First-principles data

According to rev-vdW-DF2, the reaction CH2NH* → CHNH* + H* on Si-terminated C54-TiSi2(111) has a dTS(C-H), breaking bond of 1.68 Å, an imaginary frequency of the transition state (magnitude, rigid slab) of 885 cm⁻¹, a Bader charge on the adsorbate in the transition state (net) of -1.63 e and a ZPE(TS) − ZPE(reactant state) of -0.15 eV.

At the rev-vdW-DF2 level, CH₃C(CH₂)OH* dissociation to CH₃C(CH)OH* + H* at the (101̄1) surface of ruthenium shows a dTS(C-H), breaking bond of 1.60 Å, an imaginary frequency of the transition state (magnitude, rigid slab) of 826 cm⁻¹, a Bader charge on the adsorbate in the transition state (net) of -0.35 e and a ZPE(TS) − ZPE(reactant state) of -0.12 eV.

At the rev-vdW-DF2 level, the reaction Ir(acac)3* → Ir(CH3C(O)CC(CH3)O)(acac)2* + H* on Ir(111) precovered with 15.5 Si per nm² (1.61 nm² cell, acac: acetylacetonate) shows a dTS(C-H), breaking bond of 1.67 Å, an imaginary frequency of the transition state (magnitude, rigid slab) of 795 cm⁻¹, a Bader charge on the adsorbate in the transition state (net) of -2.04 e and a ZPE(TS) − ZPE(reactant state) of -0.19 eV.

At the rev-vdW-DF2 level, HCO* dissociation to CO* + H* at the (111) surface of molybdenum shows a dTS(C-H), breaking bond of 1.41 Å, an imaginary frequency of the transition state (magnitude, rigid slab) of 595 cm⁻¹, a Bader charge on the adsorbate in the transition state (net) of -1.11 e and a ZPE(TS) − ZPE(reactant state) of -0.11 eV.

According to rev-vdW-DF2, the reaction CH3CH2CH3* → CH3CH2CH2* + H* on Al-terminated Al3Ti(110) has a dTS(C-H), breaking bond of 1.65 Å, an imaginary frequency of the transition state (magnitude, rigid slab) of 1212 cm⁻¹, a Bader charge on the adsorbate in the transition state (net) of -0.95 e and a ZPE(TS) − ZPE(reactant state) of -0.18 eV.

According to rev-vdW-DF2, the elementary step *CH₂CCHCC → *CHCCHCC + *H over Sc/Si-terminated ScSi(010) (lattice parameters ordered c < a < b) has a dTS(C-H), breaking bond of 1.74 Å, an imaginary frequency of the transition state (magnitude, rigid slab) of 904 cm⁻¹, a Bader charge on the adsorbate in the transition state (net) of -2.48 e and a ZPE(TS) − ZPE(reactant state) of -0.19 eV.

According to rev-vdW-DF2, CHNHC* dissociation to CNHC* + H* at the (111) surface of nickel has a dTS(C-H), breaking bond of 1.74 Å, an imaginary frequency of the transition state (magnitude, rigid slab) of 769 cm⁻¹, a Bader charge on the adsorbate in the transition state (net) of -0.72 e and a ZPE(TS) − ZPE(reactant state) of -0.15 eV.

At the rev-vdW-DF2 level, the reaction HCOOH* → COOH* + H* on W(110) shows a dTS(C-H), breaking bond of 1.41 Å, an imaginary frequency of the transition state (magnitude, rigid slab) of 506 cm⁻¹, a Bader charge on the adsorbate in the transition state (net) of -1.00 e and a ZPE(TS) − ZPE(reactant state) of -0.15 eV.

According to rev-vdW-DF2, the reaction CH2NH2* → CHNH2* + H* on Ru/Si-terminated CsCl-type RuSi(110) has a dTS(C-H), breaking bond of 1.60 Å, an imaginary frequency of the transition state (magnitude, rigid slab) of 805 cm⁻¹, a Bader charge on the adsorbate in the transition state (net) of -0.73 e and a ZPE(TS) − ZPE(reactant state) of -0.13 eV.

According to rev-vdW-DF2, CH₃CH₂CH₂* dissociation to CH₃CHCH₂* + H* at the (0001) surface of cobalt has a dTS(C-H), breaking bond of 1.47 Å, an imaginary frequency of the transition state (magnitude, rigid slab) of 831 cm⁻¹, a Bader charge on the adsorbate in the transition state (net) of -0.35 e and a ZPE(TS) − ZPE(reactant state) of -0.11 eV.

At the rev-vdW-DF2 level, the reaction N(CH3)2* → CH3NCH2* + H* on Al/Rh-terminated RhAl(110) shows a dTS(C-H), breaking bond of 1.56 Å, an imaginary frequency of the transition state (magnitude, rigid slab) of 807 cm⁻¹, a Bader charge on the adsorbate in the transition state (net) of -0.70 e and a ZPE(TS) − ZPE(reactant state) of -0.13 eV.

At the rev-vdW-DF2 level, the reaction Rh(acac)(CO)2* → Rh(CH3C(O)CHC(CH2)O)(CO)2* + H* on Rh(111) (acac: acetylacetonate) shows a dTS(C-H), breaking bond of 1.41 Å, an imaginary frequency of the transition state (magnitude, rigid slab) of 709 cm⁻¹, a Bader charge on the adsorbate in the transition state (net) of -0.38 e and a ZPE(TS) − ZPE(reactant state) of -0.14 eV.

At the rev-vdW-DF2 level, CH₃CCHCCH₂* → CH₃CCHCCH* + H* on the Si-terminated NiSi₂(111) surface shows a dTS(C-H), breaking bond of 1.89 Å, an imaginary frequency of the transition state (magnitude, rigid slab) of 812 cm⁻¹, a Bader charge on the adsorbate in the transition state (net) of -2.32 e and a ZPE(TS) − ZPE(reactant state) of -0.19 eV.

According to rev-vdW-DF2, the reaction CH4* → CH3* + H* on N-terminated ε-TaN(10-11) has a dTS(C-H), breaking bond of 1.44 Å, an imaginary frequency of the transition state (magnitude, rigid slab) of 1060 cm⁻¹, a Bader charge on the adsorbate in the transition state (net) of -0.37 e and a ZPE(TS) − ZPE(reactant state) of -0.12 eV.

At the rev-vdW-DF2 level, the reaction iPr-dad* → CH3CH(CH3)NCHCNCH(CH3)CH3* + H* on Si-terminated CoSi2(111) (iPr-dad: 1,4-diisopropyl-1,4-diazabutadiene) (remark: the barrier may be too low, as DFT didn't follow the whole path) shows a dTS(C-H), breaking bond of 1.57 Å, an imaginary frequency of the transition state (magnitude, rigid slab) of 533 cm⁻¹, a Bader charge on the adsorbate in the transition state (net) of -1.39 e and a ZPE(TS) − ZPE(reactant state) of -0.19 eV.